First-principles data

r2SCAN+rVV10 gives a surface W atom (bonded to O and 10 W, and to C of the adsorbate; 1.1 Å below the adsorbate-free surface's top heavy atom; one of 2 alike) beside the adsorbed product of the step InMe3 → InMe2* + Me* on W(110) with half a monolayer of O adsorbed at three-fold hollows in a (2×1) pattern (coverage 0.88 per nm²) (remark: the product may have lower forms) a W–O bond length of 2.09 Å, a lower end of the W–W bond-length range of 2.64 Å, a maximum W–W bond length of 3.22 Å and a r(W_surf–C_ads) of 2.27 Å.